{"compound": "m-hafnium oxide", "system": "N-N pair (N_O–N_O), O sites: CN = 3 to Hf, d_avg = 2.08 Å, and CN = 3 to Hf, d_avg = 2.08 Å, M = 1 μB (q = +3), 2 μB (q = +2), metastable at q = +2", "method": "r2SCAN", "remark": "it has rearranged away from the named sites; the host also self-traps holes; from an extrapolated curve; such barriers missed their lab check, and real ones can be far lower", "classical barrier for hole capture at charge state +2 (configuration-coordinate diagram) [eV]": 0.01}
{"compound": "diamond cubic silicon", "space_group": "Fd-3m, No. 227", "system": "O at a substitutional site (O_Si), N↑ − N↓ equivalent to 0 μB at q = 0 and 1 μB at q = -1", "method": "HISS", "remark": "it has rearranged away from the named sites; a lower electronic state was found; such barriers missed their lab check, and real ones can be far lower", "classical activation energy for electron capture at charge 0, from the CC diagram [eV]": 0.04, "Marcus electron-capture barrier, q = 0 [eV]": 0.07, "Marcus hole-capture barrier, q = -1 [eV]": 1.00}
{"compound": "beta-silicon nitride", "system": "H-Si pair (H_i–Si_N), on N bonded to 3 Si at 1.74 Å on average, magnetization 0 μB per cell at charge 0 and 1 μB per cell at charge -1", "method": "HSE06", "remark": "one charge is never the lowest (negative U); one vibration describes it poorly; such barriers missed their lab check, and real ones can be far lower", "classical activation energy for electron capture at charge 0, from the CC diagram [eV]": 0.08, "Marcus electron-capture barrier, q = 0 [eV]": 0.07, "Marcus hole-capture barrier, q = -1 [eV]": 2.24}
{"compound": "monoclinic zirconia", "space_group": "P21/c, No. 14", "system": "Cl substituting for O (Cl_O), on O bonded to 3 Zr at 2.09 Å on average, magnetization 1 μB per cell at charge 0 and 0 μB per cell at charge -1", "method": "HISS", "remark": "a lower electronic state was found; such barriers missed their lab check, and real ones can be far lower", "classical activation energy for electron capture at charge 0, from the CC diagram [eV]": 0.08, "Marcus electron-capture barrier, q = 0 [eV]": 0.09}
{"compound": "wurtzite gallium nitride", "space_group": "P63mc, No. 186", "system": "H-Fe pair (H_i–Fe_Ga), net magnetization 5 μB (q = +1), 4 μB (q = 0), metastable geometry for q = 0", "method": "r2SCAN", "remark": "the carrier changes its orbital on the way; from an extrapolated curve; such barriers missed their lab check, and real ones can be far lower", "classical activation energy for electron capture at charge +1, from the CC diagram [eV]": 0.03}
{"compound": "alpha-quartz silica", "space_group": "P3221, No. 154", "system": "vacancy-Zr pair (v_Si–Zr_Si), N↑ − N↓ equivalent to 0 μB at q = 0 and 1 μB at q = -1", "method": "HSE06", "remark": "a lower electronic state was found; the carrier changes its orbital on the way; one vibration describes it poorly; from an extrapolated curve; such barriers missed their lab check, and real ones can be far lower", "classical activation energy for electron capture at charge 0, from the CC diagram [eV]": 0.00}
{"compound": "beta-Ga2O3", "space_group": "C2/m", "system": "N on O's site next to a vacancy of O, on the O site with 3 Ga neighbours at a mean 1.91 Å and the O site with 4 Ga neighbours at a mean 2.01 Å, net spin 0 μB at charge +1 and 1 μB at charge 0, in a metastable form at charge +1", "method": "DD-r²SCAN", "remark": "one charge is never the lowest (negative U); one vibration describes it poorly; the host also self-traps holes; such barriers missed their lab check, and real ones can be far lower", "classical barrier for hole capture at charge state 0 (configuration-coordinate diagram) [eV]": 1.55}
{"compound": "alpha-Al2O3", "space_group": "R-3c", "system": "As on Al's site, net spin 0 μB at charge +2 and 1 μB at charge +1", "method": "r2SCAN", "remark": "one charge is never the lowest (negative U); from an extrapolated curve; such barriers missed their lab check, and real ones can be far lower", "classical activation energy for electron capture at charge +2, from the CC diagram [eV]": 0.58}
{"compound": "4H-SiC", "space_group": "P63mc", "system": "Mg on Si's site next to Ti on Si's site, on the hexagonal site of Si and the quasi-cubic site of Si, net spin 3 μB at charge +1 and 2 μB at charge 0", "method": "HISS", "remark": "the spin is unsure; the pair isn't bound at some charges; such barriers missed their lab check, and real ones can be far lower", "classical barrier for hole capture at charge state 0 (configuration-coordinate diagram) [eV]": 0.00, "Marcus hole-capture barrier, q = 0 [eV]": 0.00}
{"compound": "HZO", "space_group": "Pc, No. 7", "system": "vacancy-Si pair (v_O–Si_Hf), O position, neighbour shell 2 Hf + 2 Zr averaging 2.19 Å, spin moment 1 μB at q = +1, 0 μB at q = 0, metastable at q = 0", "method": "HSE06", "remark": "one charge is never the lowest (negative U); such barriers missed their lab check, and real ones can be far lower", "classical activation energy for electron capture at charge +1, from the CC diagram [eV]": 0.11, "Marcus electron-capture barrier, q = +1 [eV]": 0.08}
{"compound": "wurtzite aluminum nitride", "system": "P substituting for Al (P_Al), N↑ − N↓ equivalent to 0 μB at q = +2 and 1 μB at q = +1", "method": "HSE06", "remark": "one charge is never the lowest (negative U); from an extrapolated curve; such barriers missed their lab check, and real ones can be far lower", "classical activation energy for electron capture at charge +2, from the CC diagram [eV]": 0.08, "Marcus electron-capture barrier, q = +2 [eV]": 0.11, "Marcus hole-capture barrier, q = +1 [eV]": 1.31}
{"compound": "rutile titanium dioxide", "system": "Os substituting for Ti (Os_Ti), N↑ − N↓ equivalent to 2 μB at q = 0 and 1 μB at q = -1", "method": "DD-r²SCAN", "remark": "the carrier changes its orbital on the way; depends on the cell's size; the host also self-traps holes; such barriers missed their lab check, and real ones can be far lower", "classical barrier for hole capture at charge state -1 (configuration-coordinate diagram) [eV]": 1.91, "Marcus hole-capture barrier, q = -1 [eV]": 2.03}
{"compound": "B4 zinc oxide", "system": "H-Cu pair (H_i–Cu_Zn), N↑ − N↓ equivalent to 1 μB at q = +1 and 0 μB at q = 0", "method": "HISS", "remark": "from an extrapolated curve; such barriers missed their lab check, and real ones can be far lower", "classical barrier for hole capture at charge state 0 (configuration-coordinate diagram) [eV]": 0.35}
{"compound": "bixbyite indium oxide", "system": "interstitial N atom (N_i), N↑ − N↓ equivalent to 2 μB at q = +1 and 1 μB at q = 0", "method": "DD-r²SCAN", "remark": "the host also self-traps holes; such barriers missed their lab check, and real ones can be far lower", "classical barrier for hole capture at charge state 0 (configuration-coordinate diagram) [eV]": 0.72}